Calculated properties

CuTaO$_{3}$ [C2/m] by r2SCAN -> elastic constant C$_{44}$ 20.5 GPa, elastic constant C$_{55}$ 49.9 GPa, elastic constant C$_{66}$ 26.2 GPa, elastic constant C$_{15}$ -33.1 GPa, elastic constant C$_{25}$ -19.9 GPa, elastic constant C$_{35}$ -73.0 GPa